Relaxed structures from a DFT study of O on P's site at the P core of the Lomer edge dislocation in GaP (F-43m)

They can include metastable forms and reference structures, such as a clean host or a free molecule. Learned potentials proposed many of the starting structures, and made any amorphous part.

The defect in the dipole's cell (Ga280OP279, charge -1), relaxed in r2SCAN:
560
Lattice="19.1433 -19.3605 -1.9294 19.1434 19.3605 1.9258 0 0 15.4207" pbc="T T T"
Ga 19.135 -17.291 -0.002
P 21.167 -15.919 -0.002
P 17.332 -15.847 -0.002
Ga 19.659 -11.767 -0.002
Ga 23.493 -11.805 -0.003
Ga 15.91 -11.669 -0.002
Ga 12.143 -11.527 -0.001
P 25.492 -10.457 -0.003
P 21.596 -10.383 -0.002
P 10.207 -10.264 -0.001
P 14.069 -10.274 -0.002
P 17.821 -10.334 -0.002
Ga 8.294 -6.417 -0.001
Ga 12.12 -6.417 -0.001
Ga 15.868 -6.317 -0.001
Ga 19.597 -6.217 -0.002
Ga 23.46 -6.198 -0.002
Ga 27.386 -6.124 -0.001
Ga 31.316 -6.124 -0.001
P 10.207 -5.163 -0.001
P 6.46 -5.026 -0.001
P 13.955 -5.026 -0.001
P 17.655 -4.845 -0.002
P 21.473 -4.823 -0.002
P 25.365 -4.76 -0.001
P 33.337 -4.76 -0.002
P 29.351 -4.659 -0.002
Ga 8.996 -1.19 -0.001
Ga 11.418 -1.19 -0.001
Ga 5.32 -0.791 0
Ga 15.094 -0.79 -0.001
Ga 1.461 -0.71 0.001
Ga 18.954 -0.711 0
Ga 22.848 -0.657 0.001
Ga 35.854 -0.656 0
Ga 26.804 -0.532 0.008
Ga 31.898 -0.532 0.008
P 18.78 -18.644 1.925
Ga 21.393 -14.551 1.924
Ga 17.587 -14.501 1.925
P 23.405 -13.202 1.925
P 19.545 -13.131 1.927
P 15.841 -12.989 1.928
Ga 10.207 -8.97 1.922
Ga 14.061 -8.982 1.927
Ga 17.825 -8.995 1.926
Ga 21.604 -8.992 1.925
Ga 25.486 -9.024 1.924
Ga 29.351 -9.032 1.924
P 8.274 -7.709 1.926
P 12.14 -7.709 1.925
P 15.94 -7.634 1.927
P 19.691 -7.588 1.925
P 23.536 -7.606 1.925
P 27.416 -7.566 1.925
Ga 10.207 -3.883 1.927
Ga 6.576 -3.717 1.927
Ga 13.838 -3.717 1.927
Ga 17.468 -3.485 1.926
Ga 21.295 -3.445 1.925
Ga 25.244 -3.355 1.925
Ga 33.458 -3.355 1.924
Ga 29.351 -3.218 1.925
P 8.451 -2.43 1.927
P 11.963 -2.43 1.927
P 4.917 -2.13 1.928
P 15.498 -2.13 1.926
P 19.287 -2.065 1.926
P 23.154 -2.025 1.926
P 35.548 -2.025 1.924
P 27.168 -1.903 1.925
P 31.533 -1.904 1.925
Ga 7.854 1.831 1.927
Ga 12.561 1.831 1.927
Ga 3.873 2.015 1.928
Ga 16.542 2.015 1.926
Ga 20.423 2.068 1.926
Ga 24.235 2.138 1.925
Ga 34.465 2.138 1.924
Ga 27.817 2.705 1.927
Ga 30.882 2.707 1.924
P 10.207 2.983 1.927
P 5.984 3.33 1.927
P 14.431 3.33 1.927
P 18.392 3.44 1.927
P 22.225 3.513 1.926
P 25.825 3.808 1.926
P 32.874 3.808 1.925
O 29.349 3.991 1.925
Ga 8.269 7.416 1.926
Ga 12.146 7.416 1.926
Ga 16.065 7.556 1.926
Ga 19.899 7.594 1.926
Ga 23.648 7.691 1.926
Ga 27.415 7.833 1.925
P 10.207 8.881 1.927
P 14.066 8.903 1.926
P 17.961 8.977 1.926
P 21.737 9.027 1.925
P 25.489 9.086 1.925
Ga 23.689 13.044 1.925
Ga 19.961 13.143 1.926
Ga 16.098 13.162 1.927
P 18.084 14.538 1.926
P 21.902 14.516 1.926
Ga 29.351 5.156 3.667
Ga 12.107 -11.569 3.816
P 10.207 -10.269 3.844
P 14.045 -10.302 3.835
Ga 22.848 -0.657 3.85
Ga 35.854 -0.656 3.848
Ga 26.803 -0.531 3.841
Ga 31.899 -0.531 3.841
P 24.667 0.805 3.849
P 34.035 0.805 3.848
P 28.24 1.366 3.815
P 30.461 1.366 3.813
P 27.478 6.491 3.803
P 31.223 6.492 3.802
Ga 19.165 -17.3 3.853
P 17.367 -15.86 3.853
P 21.183 -15.919 3.852
Ga 19.659 -11.765 3.854
Ga 23.493 -11.804 3.852
Ga 15.907 -11.67 3.855
P 25.491 -10.457 3.852
P 21.596 -10.382 3.853
P 17.818 -10.334 3.854
Ga 8.296 -6.42 3.854
Ga 12.118 -6.42 3.853
Ga 15.869 -6.317 3.854
Ga 19.597 -6.218 3.853
Ga 23.46 -6.198 3.852
Ga 27.386 -6.124 3.851
Ga 31.316 -6.124 3.85
P 10.207 -5.164 3.854
P 6.461 -5.027 3.854
P 13.954 -5.028 3.854
P 17.655 -4.845 3.854
P 21.473 -4.823 3.852
P 25.364 -4.76 3.852
P 33.337 -4.76 3.851
P 29.351 -4.659 3.851
Ga 8.996 -1.191 3.855
Ga 11.419 -1.191 3.855
Ga 5.321 -0.791 3.855
Ga 15.094 -0.791 3.854
Ga 1.462 -0.712 3.854
Ga 18.953 -0.712 3.853
P 7.425 0.513 3.855
P 12.99 0.513 3.854
P 3.516 0.666 3.855
P 16.898 0.666 3.853
P 20.778 0.715 3.853
Ga 10.207 4.451 3.854
Ga 6.15 4.715 3.854
Ga 14.265 4.715 3.853
Ga 18.165 4.809 3.853
Ga 21.971 4.859 3.853
Ga 25.653 5.105 3.86
Ga 33.048 5.105 3.86
P 8.247 5.969 3.854
P 12.168 5.969 3.854
P 16.153 6.158 3.853
P 20.013 6.229 3.855
P 23.717 6.372 3.855
Ga 14.072 10.336 3.854
Ga 17.954 10.369 3.853
Ga 21.733 10.366 3.853
Ga 25.496 10.378 3.853
P 23.618 11.727 3.853
P 12.142 11.795 3.854
P 16.022 11.754 3.854
P 19.866 11.773 3.853
Ga 18.263 15.916 3.854
Ga 22.09 15.875 3.853
P 20.271 17.295 3.853
P 29.351 4.132 5.73
Ga 27.451 7.791 5.742
P 18.787 -18.646 5.781
Ga 21.396 -14.551 5.78
Ga 17.589 -14.503 5.78
P 23.406 -13.201 5.78
P 19.547 -13.133 5.78
P 15.838 -12.995 5.781
Ga 10.207 -8.982 5.777
Ga 14.052 -8.999 5.766
Ga 17.823 -8.996 5.781
Ga 21.603 -8.991 5.78
Ga 25.486 -9.023 5.779
Ga 29.351 -9.032 5.78
P 8.276 -7.716 5.778
P 12.138 -7.716 5.778
P 15.932 -7.644 5.775
P 19.69 -7.588 5.781
P 23.535 -7.605 5.78
P 27.417 -7.564 5.779
Ga 10.207 -3.886 5.783
Ga 6.577 -3.72 5.783
Ga 13.838 -3.72 5.782
Ga 17.466 -3.487 5.782
Ga 21.295 -3.445 5.779
Ga 25.245 -3.351 5.776
Ga 33.456 -3.35 5.775
Ga 29.351 -3.224 5.787
P 8.451 -2.432 5.782
P 11.963 -2.432 5.783
P 4.918 -2.132 5.783
P 15.496 -2.131 5.782
P 19.285 -2.066 5.781
P 23.153 -2.024 5.778
P 35.548 -2.024 5.776
P 27.175 -1.903 5.772
P 31.526 -1.902 5.771
Ga 7.858 1.831 5.782
Ga 12.557 1.831 5.781
Ga 3.884 2.013 5.782
Ga 16.532 2.013 5.781
Ga 20.393 2.06 5.781
Ga 24.176 2.127 5.781
Ga 34.525 2.127 5.78
Ga 27.712 2.58 5.784
Ga 30.989 2.58 5.782
P 10.207 2.984 5.781
P 5.989 3.33 5.782
P 14.425 3.33 5.781
P 18.375 3.441 5.781
P 22.191 3.5 5.78
P 25.762 3.774 5.78
P 32.939 3.774 5.78
Ga 8.269 7.417 5.782
Ga 12.146 7.416 5.781
Ga 16.065 7.556 5.781
Ga 19.899 7.596 5.781
Ga 23.65 7.69 5.782
P 10.207 8.882 5.782
P 14.067 8.903 5.782
P 17.962 8.978 5.781
P 21.739 9.027 5.781
P 25.512 9.058 5.761
Ga 23.689 13.044 5.78
Ga 19.961 13.143 5.781
Ga 16.098 13.162 5.781
P 18.085 14.538 5.781
P 21.902 14.515 5.781
Ga 19.168 -17.299 7.708
P 17.371 -15.858 7.708
P 21.185 -15.919 7.708
Ga 19.659 -11.767 7.708
Ga 23.493 -11.804 7.707
Ga 15.909 -11.673 7.709
Ga 12.14 -11.525 7.709
P 25.491 -10.458 7.706
P 21.596 -10.383 7.708
P 10.207 -10.265 7.709
P 14.07 -10.274 7.709
P 17.82 -10.335 7.709
Ga 8.296 -6.428 7.709
Ga 12.118 -6.428 7.709
Ga 15.861 -6.329 7.709
Ga 19.595 -6.218 7.708
Ga 23.459 -6.197 7.707
Ga 27.384 -6.128 7.71
Ga 31.318 -6.129 7.711
P 10.207 -5.17 7.709
P 6.463 -5.032 7.709
P 13.951 -5.032 7.709
P 17.648 -4.853 7.708
P 21.471 -4.822 7.707
P 25.364 -4.76 7.704
P 33.337 -4.76 7.703
P 29.351 -4.67 7.712
Ga 8.996 -1.191 7.709
Ga 11.418 -1.191 7.709
Ga 5.323 -0.792 7.71
Ga 15.091 -0.792 7.709
Ga 1.467 -0.713 7.71
Ga 18.948 -0.714 7.708
Ga 22.838 -0.664 7.708
Ga 35.863 -0.663 7.706
Ga 26.792 -0.568 7.704
Ga 31.909 -0.567 7.704
P 7.426 0.513 7.71
P 12.988 0.513 7.709
P 3.52 0.666 7.71
P 16.895 0.666 7.708
P 20.771 0.714 7.709
P 24.656 0.796 7.71
P 34.046 0.796 7.709
P 28.234 1.304 7.703
P 30.467 1.304 7.701
Ga 10.207 4.451 7.709
Ga 6.152 4.715 7.709
Ga 14.263 4.715 7.709
Ga 18.162 4.809 7.709
Ga 21.969 4.858 7.708
Ga 25.658 5.09 7.709
Ga 33.043 5.09 7.708
Ga 29.351 5.337 7.691
P 8.248 5.969 7.709
P 12.167 5.969 7.709
P 16.152 6.159 7.709
P 20.011 6.228 7.708
P 23.719 6.366 7.708
P 27.426 6.556 7.701
P 31.275 6.557 7.701
Ga 14.072 10.337 7.709
Ga 17.955 10.369 7.709
Ga 21.735 10.365 7.708
Ga 25.506 10.362 7.693
P 23.626 11.716 7.701
P 12.141 11.797 7.709
P 16.023 11.755 7.708
P 19.868 11.773 7.708
Ga 18.263 15.916 7.707
Ga 22.092 15.874 7.709
P 20.272 17.295 7.708
P 18.787 -18.647 9.635
Ga 21.396 -14.551 9.636
Ga 17.589 -14.503 9.637
P 23.406 -13.201 9.635
P 19.547 -13.133 9.637
P 15.838 -12.995 9.637
Ga 10.207 -8.982 9.641
Ga 17.823 -8.995 9.636
Ga 21.603 -8.99 9.635
Ga 25.484 -9.027 9.635
Ga 29.351 -9.034 9.635
P 8.276 -7.716 9.641
P 12.138 -7.716 9.64
P 15.931 -7.644 9.642
P 19.69 -7.587 9.636
P 23.535 -7.605 9.635
P 27.413 -7.57 9.635
Ga 10.207 -3.887 9.635
Ga 6.577 -3.721 9.636
Ga 13.837 -3.72 9.635
Ga 17.464 -3.488 9.634
Ga 21.291 -3.447 9.635
Ga 25.237 -3.363 9.636
Ga 33.465 -3.363 9.635
Ga 29.351 -3.231 9.635
P 8.451 -2.432 9.636
P 11.962 -2.433 9.636
P 4.919 -2.132 9.637
P 15.495 -2.132 9.635
P 19.283 -2.068 9.635
P 23.149 -2.028 9.636
P 35.552 -2.028 9.634
P 27.162 -1.917 9.635
P 31.54 -1.917 9.635
Ga 7.859 1.831 9.637
Ga 12.556 1.831 9.636
Ga 3.885 2.014 9.638
Ga 16.529 2.014 9.636
Ga 20.39 2.061 9.636
Ga 24.168 2.125 9.636
Ga 34.533 2.126 9.635
Ga 27.7 2.565 9.636
Ga 31 2.566 9.635
P 10.207 2.984 9.637
P 5.99 3.33 9.637
P 14.424 3.33 9.636
P 18.373 3.442 9.636
P 22.186 3.502 9.636
P 25.759 3.77 9.636
P 32.942 3.771 9.635
P 29.35 4.112 9.633
Ga 8.269 7.416 9.637
Ga 12.146 7.416 9.636
Ga 16.065 7.556 9.636
Ga 19.899 7.594 9.636
Ga 23.648 7.688 9.636
Ga 27.418 7.835 9.635
P 10.207 8.881 9.636
P 14.067 8.902 9.636
P 17.961 8.978 9.636
P 21.737 9.026 9.636
P 25.488 9.086 9.635
Ga 23.697 13.031 9.635
Ga 19.963 13.143 9.635
Ga 16.099 13.163 9.635
P 18.086 14.539 9.635
P 21.909 14.508 9.635
Ga 14.052 -8.998 9.651
Ga 19.165 -17.3 11.563
P 17.367 -15.861 11.564
P 21.183 -15.919 11.563
Ga 19.659 -11.765 11.563
Ga 23.492 -11.805 11.564
Ga 15.907 -11.67 11.562
Ga 12.107 -11.569 11.602
P 25.491 -10.458 11.564
P 21.596 -10.381 11.563
P 10.207 -10.268 11.575
P 14.045 -10.302 11.582
P 17.818 -10.334 11.563
Ga 8.296 -6.42 11.565
Ga 12.118 -6.42 11.564
Ga 15.869 -6.317 11.564
Ga 19.597 -6.217 11.564
Ga 23.459 -6.198 11.564
Ga 27.384 -6.128 11.56
Ga 31.318 -6.129 11.559
P 10.207 -5.164 11.564
P 6.46 -5.027 11.565
P 13.953 -5.027 11.564
P 17.655 -4.844 11.564
P 21.473 -4.822 11.565
P 25.364 -4.76 11.567
P 33.337 -4.76 11.566
P 29.351 -4.67 11.558
Ga 8.996 -1.192 11.563
Ga 11.418 -1.192 11.563
Ga 5.323 -0.792 11.564
Ga 15.091 -0.792 11.563
Ga 1.467 -0.715 11.565
Ga 18.948 -0.715 11.563
Ga 22.839 -0.664 11.564
Ga 35.863 -0.663 11.563
Ga 26.793 -0.567 11.566
Ga 31.909 -0.567 11.566
P 7.426 0.513 11.564
P 12.988 0.513 11.564
P 3.52 0.665 11.565
P 16.895 0.666 11.563
P 20.771 0.713 11.563
P 24.657 0.796 11.562
P 34.045 0.796 11.561
P 28.234 1.304 11.571
P 30.467 1.304 11.569
Ga 10.207 4.451 11.565
Ga 6.152 4.715 11.565
Ga 14.263 4.715 11.564
Ga 18.162 4.809 11.564
Ga 21.969 4.857 11.564
Ga 25.658 5.09 11.563
Ga 33.043 5.09 11.562
Ga 29.351 5.337 11.575
P 8.248 5.97 11.565
P 12.167 5.969 11.565
P 16.151 6.159 11.564
P 20.011 6.228 11.564
P 23.72 6.366 11.563
P 27.426 6.557 11.569
P 31.275 6.557 11.568
Ga 14.074 10.333 11.565
Ga 17.955 10.37 11.564
Ga 21.735 10.366 11.564
Ga 25.505 10.362 11.577
P 23.626 11.717 11.569
P 12.145 11.789 11.565
P 16.022 11.756 11.564
P 19.868 11.774 11.564
Ga 18.266 15.913 11.564
Ga 22.093 15.872 11.561
P 20.275 17.293 11.562
P 18.779 -18.644 13.492
Ga 21.393 -14.552 13.492
Ga 17.587 -14.502 13.492
P 23.404 -13.203 13.491
P 19.545 -13.131 13.49
P 15.84 -12.989 13.49
Ga 10.207 -8.97 13.497
Ga 14.061 -8.982 13.491
Ga 17.825 -8.995 13.491
Ga 21.604 -8.991 13.491
Ga 25.487 -9.023 13.491
Ga 29.351 -9.032 13.49
P 8.274 -7.709 13.493
P 12.14 -7.709 13.493
P 15.94 -7.634 13.491
P 19.691 -7.588 13.491
P 23.535 -7.606 13.491
P 27.417 -7.564 13.491
Ga 10.207 -3.883 13.492
Ga 6.576 -3.717 13.492
Ga 13.838 -3.717 13.492
Ga 17.468 -3.484 13.492
Ga 21.295 -3.444 13.493
Ga 25.245 -3.351 13.495
Ga 33.456 -3.35 13.494
Ga 29.35 -3.224 13.484
P 8.451 -2.43 13.492
P 11.963 -2.43 13.492
P 4.917 -2.13 13.493
P 15.497 -2.129 13.492
P 19.287 -2.064 13.492
P 23.153 -2.024 13.494
P 35.548 -2.024 13.493
P 27.175 -1.903 13.499
P 31.525 -1.903 13.498
Ga 7.858 1.831 13.492
Ga 12.557 1.831 13.492
Ga 3.883 2.013 13.493
Ga 16.532 2.013 13.491
Ga 20.393 2.06 13.491
Ga 24.177 2.126 13.491
Ga 34.525 2.127 13.49
Ga 27.713 2.581 13.49
Ga 30.988 2.58 13.488
P 10.207 2.984 13.492
P 5.989 3.33 13.492
P 14.425 3.33 13.492
P 18.375 3.441 13.492
P 22.191 3.499 13.491
P 25.762 3.775 13.492
P 32.939 3.774 13.491
P 29.351 4.134 13.537
Ga 8.268 7.416 13.493
Ga 12.146 7.416 13.492
Ga 16.066 7.555 13.493
Ga 19.899 7.596 13.491
Ga 23.65 7.69 13.489
Ga 27.45 7.792 13.528
P 10.207 8.881 13.493
P 14.067 8.902 13.493
P 17.961 8.979 13.491
P 21.739 9.027 13.491
P 25.512 9.058 13.509
Ga 23.689 13.044 13.491
Ga 19.961 13.143 13.492
Ga 16.098 13.163 13.493
P 18.085 14.539 13.493
P 21.902 14.516 13.491
P 7.424 0.514 15.42
P 12.99 0.514 15.419
P 3.516 0.667 15.421
P 16.899 0.667 15.419
P 20.779 0.716 15.42
P 24.668 0.804 15.423
P 34.034 0.805 15.421
Ga 10.207 4.451 15.42
Ga 6.15 4.714 15.42
Ga 14.265 4.714 15.42
Ga 18.166 4.808 15.42
Ga 21.971 4.859 15.419
Ga 25.653 5.105 15.412
Ga 33.047 5.105 15.412
P 8.247 5.968 15.42
P 12.168 5.969 15.42
P 16.154 6.157 15.42
P 20.013 6.229 15.417
P 23.717 6.372 15.417
Ga 14.071 10.337 15.42
Ga 17.954 10.369 15.419
Ga 21.733 10.366 15.418
Ga 25.497 10.378 15.417
P 23.618 11.726 15.418
P 12.141 11.797 15.42
P 16.023 11.755 15.42
P 19.866 11.773 15.419
Ga 18.263 15.917 15.421
Ga 22.09 15.876 15.419
P 20.271 17.297 15.42
P 28.239 1.366 15.458
P 30.462 1.366 15.457
P 27.478 6.493 15.467
P 31.223 6.493 15.467
Ga 29.35 5.156 15.601
